Task: estimate the HSE06 result for interstitial Cl in a-InGaZnO₄ at a reduced density of 4.75 g/cm³ (Fermi energy at E_C, chemical potential set by ½Cl₂) (remark: a learned potential made the glass; not checked against measurements).
Answer: formation energy spread (1σ) over sites at charge -1 0.41 eV